{"compound": "TiZr₃Pd₂", "space_group": "#99", "method": "r²SCAN-L", "near-Fermi-level density of states (DOS, window half-width ≈ 0.4 eV) [states/eV per atom]": 0.792}
{"compound": "Ca₂LaRh(110) surface", "space_group": "#63", "system": "11.2 Å thick film", "method": "DFT (PBEsol)", "work function Φ [eV]": 2.9}
{"compound": "CsCrTe2", "space_group": "R3m", "system": "neutral Cs vacancy, 28-atom cell, from the pure elements", "method": "DFT (PBEsol)", "energy of formation [eV]": 1.4}
{"compound": "L12 MnNi₃", "space_group": "#221", "system": "As dopant on a Ni site, 1 out of 24", "method": "PET-OMat-S (machine-learned potential)", "energy of substitution [eV]": -0.4}
{"compound": "YRh₂Sn", "space_group": "#123", "method": "DFT (r2SCAN)", "unit-cell edge length a [Å]": 4.472, "lattice parameter c [Å]": 3.619}
{"compound": "Sc₄PtPd₂Zn", "space_group": "#166", "system": "Ta dopant on a Sc site (14-fold site), 1 out of 16", "method": "DFT (r2SCAN)", "energy of substitution [eV]": 2.0}
{"compound": "Sr3Ca4Zn", "space_group": "P4/mmm", "system": "neutral C interstitial, 32-atom cell", "method": "r²SCAN+D3(BJ)-ATM", "near-Fermi-level density of states (DOS, window half-width ≈ 0.4 eV) [states/eV per atom]": 1.006}
{"compound": "Bi2Te3-type In2Te3", "space_group": "R-3m", "system": "Ge substituting for In, 1 in 14", "method": "rVV10", "near-Fermi-level density of states (DOS, window half-width ≈ 0.4 eV) [states/eV per atom]": 0.407}
{"compound": "PdNb₂Te₆", "space_group": "#12", "system": "two-dimensional (2D) nanosheet, 1L", "method": "r²SCAN+D3(BJ)-ATM", "cleavage energy [J/m2]": 0.3}
{"compound": "Nb₂V₃Al(101̄0) surface", "space_group": "#194", "system": "8.4 Å thick film", "method": "DFT (PBEsol)", "work function Φ [eV]": 4.1}
{"compound": "CuAl₄(110) surface", "space_group": "#139", "system": "6.0 Å thick film", "method": "DFT (PBEsol)", "theoretical energy gap [eV]": 0.0}
{"compound": "ZnAl", "space_group": "#123", "system": "Cd dopant on a Zn site, 1 out of 16", "method": "PET-OMat-S (machine-learned potential)", "energy of substitution [eV]": 0.5}
{"compound": "NaInSi₂O₆ clinopyroxene(001) surface", "system": "10.3 Å thick film", "method": "hybrid DFT (HSE06)", "VBM depth below vacuum [eV]": 6.7}
{"compound": "NiPt₃O₈", "space_group": "#164", "method": "rev-vdW-DF2", "hole effective mass (harmonic mean over directions) [m0]": 2.427, "maximum zone-centre vibrational frequency of the computational cell [cm^-1]": 591.5, "E_mix (ref. NiO₂ and PtO₂, both P3̄m1) [meV/atom]": 15.59}
{"compound": "Zr₄GeC₂As(112̄0) surface", "space_group": "#187", "system": "6.7 Å thick film", "method": "DFT (r2SCAN)", "E_surf [J/m2]": 2.0}
{"compound": "BaTiBi₃", "space_group": "#194", "method": "r²SCAN+rVV10", "average volume per atom [Å³/atom]": 31}
{"compound": "Ge₇S₃SeTe₃", "space_group": "#1", "system": "neutral vacant Se site, relative to the pure elements, supercell of 70 atoms", "method": "DFT (PBEsol)", "remark": "doubtful", "energy of formation [eV]": 1.6}
{"compound": "Pd₃NiZn₂(010) surface", "space_group": "#65", "system": "6.3 Å thick film", "method": "DFT (PBEsol)", "near-Fermi-level density of states (DOS, window half-width ≈ 0.2 eV) [states/eV per atom]": 0.869, "spin polarisation in the vicinity of the Fermi level [%]": -56.10, "maximum spin magnetic moment on a single atom [μ_B]": 0.496}
{"compound": "Sc2PtPd", "space_group": "P4/mmm", "system": "neutral Pd-on-Pt antisite, 32-atom cell, from the pure elements", "method": "r²SCAN+SOC", "energy of formation [eV]": 0.8}
{"compound": "Y3Ag8", "system": "(001) film, about 11 Å thick ({210} on the underlying cubic axes), with Cu for the outermost Ag", "method": "DFT (PBEsol)", "near-Fermi-level density of states (DOS, window half-width ≈ 0.2 eV) [states/eV per atom]": 0.559}
{"compound": "BaMn2Bi2", "space_group": "I4/mmm", "system": "(100) surface, 6.8 Å film", "method": "MACE-MPA-0 (machine-learned potential)", "remark": "not the ground state", "E_surf [J/m2]": 0.5}
{"compound": "Ag2HgGeS3Te", "space_group": "Cm", "method": "PET-OMAD-S (machine-learned potential)", "lowest optical phonon frequency at Γ (imaginary shown as negative) [cm^-1]": 28.27}
{"compound": "MoAl₅", "space_group": "#182", "system": "Zr dopant on a Mo site, 1 out of 8", "method": "AM05", "remark": "doubtful: it includes the strain energy of another functional's geometry", "energy of substitution [eV]": 0.3}
{"compound": "HfZrMoIr(110) surface", "space_group": "#216", "system": "11.5 Å thick film", "method": "DFT (r2SCAN)", "work function Φ [eV]": 4.2}